DFT results

YScCTe (P63mc) by hybrid DFT (HSE06) -> average volume per atom 20.2 Å3/atom